First-principles data

Formula, Space group, Theory, Result
ordered La2ZnIn0.5Al0.5, R-3m, r²SCAN, plasma frequency 2.53 eV; rms Fermi velocity 2.48 ×10⁵ m/s; resistivity times mean free path 24.4 ×10⁻¹⁶ Ω m²; lowest plasma frequency 2.26 eV; highest plasma frequency 2.65 eV; resistivity times mean free path along best axis 21.0 ×10⁻¹⁶ Ω m²
Ti2Fe3Pt4, C2/m, r²SCAN, plasma frequency 3.37 eV; rms Fermi velocity 3.24 ×10⁵ m/s; resistivity times mean free path 15.6 ×10⁻¹⁶ Ω m²; lowest plasma frequency 2.95 eV; highest plasma frequency 3.68 eV; resistivity times mean free path along best axis 12.7 ×10⁻¹⁶ Ω m²
Sc3FeGa5, Amm2, r²SCAN, plasma frequency 2.35 eV; rms Fermi velocity 2.94 ×10⁵ m/s; resistivity times mean free path 28.7 ×10⁻¹⁶ Ω m²; lowest plasma frequency 2.19 eV; highest plasma frequency 2.56 eV; resistivity times mean free path along best axis 25.9 ×10⁻¹⁶ Ω m²
YMg2Al5, I4/mmm, r²SCAN, plasma frequency 5.53 eV; rms Fermi velocity 7.79 ×10⁵ m/s; resistivity times mean free path 13.7 ×10⁻¹⁶ Ω m²; lowest plasma frequency 5.41 eV; highest plasma frequency 5.76 eV; resistivity times mean free path along best axis 12.4 ×10⁻¹⁶ Ω m²
La2Rh3CuGa4, P-4m2, r²SCAN, plasma frequency 4.21 eV; rms Fermi velocity 4.38 ×10⁵ m/s; resistivity times mean free path 12.7 ×10⁻¹⁶ Ω m²; lowest plasma frequency 2.89 eV; highest plasma frequency 4.74 eV; resistivity times mean free path along best axis 9.82 ×10⁻¹⁶ Ω m²
Ag3GeI2F6, C2/m, r²SCAN, plasma frequency 1.53 eV; rms Fermi velocity 1.80 ×10⁵ m/s; resistivity times mean free path 43.4 ×10⁻¹⁶ Ω m²; lowest plasma frequency 0.99 eV; highest plasma frequency 1.82 eV; resistivity times mean free path along best axis 31.4 ×10⁻¹⁶ Ω m²
TiRhAu, Cmcm, r²SCAN, plasma frequency 3.62 eV; rms Fermi velocity 3.67 ×10⁵ m/s; resistivity times mean free path 15.4 ×10⁻¹⁶ Ω m²; lowest plasma frequency 2.93 eV; highest plasma frequency 4.09 eV; resistivity times mean free path along best axis 13.4 ×10⁻¹⁶ Ω m²
Hf4AuGa3, Pmm2, r²SCAN, plasma frequency 3.55 eV; rms Fermi velocity 3.74 ×10⁵ m/s; resistivity times mean free path 15.4 ×10⁻¹⁶ Ω m²; lowest plasma frequency 1.93 eV; highest plasma frequency 4.66 eV; resistivity times mean free path along best axis 9.14 ×10⁻¹⁶ Ω m²
Zr3MnGa3, C2/m, r²SCAN, plasma frequency 2.02 eV; rms Fermi velocity 2.54 ×10⁵ m/s; resistivity times mean free path 32.5 ×10⁻¹⁶ Ω m²; lowest plasma frequency 1.73 eV; highest plasma frequency 2.22 eV; resistivity times mean free path along best axis 27.2 ×10⁻¹⁶ Ω m²
La4Ga2Si5, P2/m, r²SCAN, plasma frequency 2.66 eV; rms Fermi velocity 4.40 ×10⁵ m/s; resistivity times mean free path 32.7 ×10⁻¹⁶ Ω m²; lowest plasma frequency 2.39 eV; highest plasma frequency 3.07 eV; resistivity times mean free path along best axis 26.7 ×10⁻¹⁶ Ω m²
Ti2CuGa, P4/mmm, r²SCAN, plasma frequency 4.71 eV; rms Fermi velocity 5.05 ×10⁵ m/s; resistivity times mean free path 11.7 ×10⁻¹⁶ Ω m²; lowest plasma frequency 3.72 eV; highest plasma frequency 5.13 eV; resistivity times mean free path along best axis 10.0 ×10⁻¹⁶ Ω m²
Ni6Zn2B, Fm-3m, r²SCAN, plasma frequency 3.06 eV; rms Fermi velocity 2.07 ×10⁵ m/s; resistivity times mean free path 13.0 ×10⁻¹⁶ Ω m²; spin polarisation of current 1 %
CaY5In6, Immm, r²SCAN, plasma frequency 3.46 eV; rms Fermi velocity 5.19 ×10⁵ m/s; resistivity times mean free path 23.8 ×10⁻¹⁶ Ω m²; lowest plasma frequency 3.38 eV; highest plasma frequency 3.56 eV; resistivity times mean free path along best axis 23.0 ×10⁻¹⁶ Ω m²
LaY2Ni9, R-3m, r²SCAN, plasma frequency 2.50 eV; rms Fermi velocity 2.08 ×10⁵ m/s; resistivity times mean free path 19.2 ×10⁻¹⁶ Ω m²; lowest plasma frequency 2.50 eV; highest plasma frequency 2.50 eV; resistivity times mean free path along best axis 19.1 ×10⁻¹⁶ Ω m²
AgIn5O8, F-43m, r²SCAN, plasma frequency 0.83 eV; rms Fermi velocity 1.65 ×10⁵ m/s; resistivity times mean free path 219 ×10⁻¹⁶ Ω m²
hexagonal close-packed Mg, -, r²SCAN, plasma frequency 7.24 eV; rms Fermi velocity 10.9 ×10⁵ m/s; resistivity times mean free path 10.7 ×10⁻¹⁶ Ω m²; lowest plasma frequency 6.93 eV; highest plasma frequency 7.84 eV; resistivity times mean free path along best axis 9.53 ×10⁻¹⁶ Ω m²
Sr2IrO3, Immm, r²SCAN, plasma frequency 3.36 eV; rms Fermi velocity 5.17 ×10⁵ m/s; resistivity times mean free path 22.8 ×10⁻¹⁶ Ω m²; lowest plasma frequency 0.12 eV; highest plasma frequency 5.77 eV; resistivity times mean free path along best axis 7.72 ×10⁻¹⁶ Ω m²
Nd5Tl3, I4/mcm, r²SCAN, plasma frequency 1.95 eV; rms Fermi velocity 2.68 ×10⁵ m/s; resistivity times mean free path 39.7 ×10⁻¹⁶ Ω m²; lowest plasma frequency 1.38 eV; highest plasma frequency 2.75 eV; resistivity times mean free path along best axis 23.6 ×10⁻¹⁶ Ω m²
BaYSi2, Cmcm, r²SCAN, plasma frequency 1.38 eV; rms Fermi velocity 4.14 ×10⁵ m/s; resistivity times mean free path 114 ×10⁻¹⁶ Ω m²; lowest plasma frequency 1.25 eV; highest plasma frequency 1.53 eV; resistivity times mean free path along best axis 99.8 ×10⁻¹⁶ Ω m²
CoRhGe, P4/nmm, r²SCAN, plasma frequency 3.20 eV; rms Fermi velocity 3.97 ×10⁵ m/s; resistivity times mean free path 22.2 ×10⁻¹⁶ Ω m²; lowest plasma frequency 2.32 eV; highest plasma frequency 3.56 eV; resistivity times mean free path along best axis 18.0 ×10⁻¹⁶ Ω m²
Ca2Au3Ga4Bi, P-4m2, r²SCAN, plasma frequency 4.53 eV; rms Fermi velocity 7.46 ×10⁵ m/s; resistivity times mean free path 18.6 ×10⁻¹⁶ Ω m²; lowest plasma frequency 3.31 eV; highest plasma frequency 5.03 eV; resistivity times mean free path along best axis 15.1 ×10⁻¹⁶ Ω m²
Ti2Mn4Zn3C3, C2/c, r²SCAN, plasma frequency 1.17 eV; rms Fermi velocity 1.43 ×10⁵ m/s; resistivity times mean free path 64.3 ×10⁻¹⁶ Ω m²; lowest plasma frequency 0.89 eV; highest plasma frequency 1.38 eV; resistivity times mean free path along best axis 46.1 ×10⁻¹⁶ Ω m²
SrCoRhP2, I-4m2, r²SCAN, plasma frequency 3.58 eV; rms Fermi velocity 4.54 ×10⁵ m/s; resistivity times mean free path 19.3 ×10⁻¹⁶ Ω m²; lowest plasma frequency 2.65 eV; highest plasma frequency 3.96 eV; resistivity times mean free path along best axis 16.2 ×10⁻¹⁶ Ω m²
W13Mn3, Amm2, r²SCAN, plasma frequency 3.71 eV; rms Fermi velocity 4.16 ×10⁵ m/s; resistivity times mean free path 18.9 ×10⁻¹⁶ Ω m²; lowest plasma frequency 3.69 eV; highest plasma frequency 3.75 eV; resistivity times mean free path along best axis 18.8 ×10⁻¹⁶ Ω m²
Ti4AlC2Sb, P-6m2, r²SCAN, plasma frequency 3.93 eV; rms Fermi velocity 4.94 ×10⁵ m/s; resistivity times mean free path 16.1 ×10⁻¹⁶ Ω m²; lowest plasma frequency 1.82 eV; highest plasma frequency 4.64 eV; resistivity times mean free path along best axis 11.7 ×10⁻¹⁶ Ω m²
Ca2NiSn3, Cm, r²SCAN, plasma frequency 3.25 eV; rms Fermi velocity 4.13 ×10⁵ m/s; resistivity times mean free path 20.8 ×10⁻¹⁶ Ω m²; lowest plasma frequency 3.05 eV; highest plasma frequency 3.50 eV; resistivity times mean free path along best axis 18.0 ×10⁻¹⁶ Ω m²
Sr6NiZn, Amm2, r²SCAN, plasma frequency 2.20 eV; rms Fermi velocity 3.35 ×10⁵ m/s; resistivity times mean free path 36.1 ×10⁻¹⁶ Ω m²; lowest plasma frequency 2.17 eV; highest plasma frequency 2.25 eV; resistivity times mean free path along best axis 34.0 ×10⁻¹⁶ Ω m²
BaInSn4, Immm, r²SCAN, plasma frequency 4.29 eV; rms Fermi velocity 7.85 ×10⁵ m/s; resistivity times mean free path 22.8 ×10⁻¹⁶ Ω m²; lowest plasma frequency 2.82 eV; highest plasma frequency 4.98 eV; resistivity times mean free path along best axis 17.2 ×10⁻¹⁶ Ω m²
In3Sn2Bi, P21/m, r²SCAN, plasma frequency 6.19 eV; rms Fermi velocity 9.55 ×10⁵ m/s; resistivity times mean free path 13.1 ×10⁻¹⁶ Ω m²; lowest plasma frequency 5.51 eV; highest plasma frequency 6.98 eV; resistivity times mean free path along best axis 11.1 ×10⁻¹⁶ Ω m²
Sc4IrTe, Pnma, r²SCAN, plasma frequency 1.68 eV; rms Fermi velocity 1.77 ×10⁵ m/s; resistivity times mean free path 34.5 ×10⁻¹⁶ Ω m²; lowest plasma frequency 1.06 eV; highest plasma frequency 2.44 eV; resistivity times mean free path along best axis 17.6 ×10⁻¹⁶ Ω m²
Zr3Co5B2, P4/mbm, r²SCAN, plasma frequency 2.85 eV; rms Fermi velocity 2.88 ×10⁵ m/s; resistivity times mean free path 19.4 ×10⁻¹⁶ Ω m²; lowest plasma frequency 2.10 eV; highest plasma frequency 3.94 eV; resistivity times mean free path along best axis 11.4 ×10⁻¹⁶ Ω m²
Ta6Nb5Rh, Immm, r²SCAN, plasma frequency 5.97 eV; rms Fermi velocity 5.10 ×10⁵ m/s; resistivity times mean free path 7.49 ×10⁻¹⁶ Ω m²; lowest plasma frequency 5.35 eV; highest plasma frequency 6.88 eV; resistivity times mean free path along best axis 5.91 ×10⁻¹⁶ Ω m²